gas-phase ion-pair formation e⁻ + ZnMe(dmae) → Zn(dmae)⁺ + CH3⁻ + e⁻, dmae: 2-dimethylaminoethoxo; r²SCAN-D4//ωB97X-D3(BJ) (remark: not checked against measurements); thermochemical threshold at 0 K: 9.78 eV
Pd2Al3 (P-3m1), missing Al atom, Al site with multiplicity 1 and Wyckoff letter a; PBEsol + dilute-defect thermodynamics (remark: not checked against measurements); effective energy of formation of the defect at low temperature, stoichiometric crystal: 2.02 eV